According to DD-r2SCAN, the V_O-N_O complex in beta-gallium oxide (4-fold Ga-coordinated O site (mean distance 2.01 Å) and 3-fold Ga-coordinated O site (mean distance 1.87 Å), total magnetic moment 1 μB for q = 0 and 0 μB for q = -1, metastable configuration for q = 0) (remark: one charge is never the lowest (negative U)) has a transition level above valence band (0/-1) of 3.09 eV and a transition level below conduction band (0/-1) of 2.45 eV.
According to r2SCAN molecular dynamics, one impact of a neutral 25 eV Ne atom on amorphous SiO2 with 1.4 free OH per nm² (incident along the normal, aimed at a point 0.1 Å from the highest Si atom, on a line that passes 1.28 Å from O at the top and 1.96 Å from H 0.1 Å above the top, slab at 0 K) (remark: the total energy wasn't well conserved; one trajectory, not a mean; a learned potential made the glass) has a greatest recoil energy of any of the slab's O atoms of 4.15 eV, a greatest recoil energy of any of the slab's Si atoms of 4.71 eV and a greatest recoil energy of any of the slab's H atoms of 1.11 eV.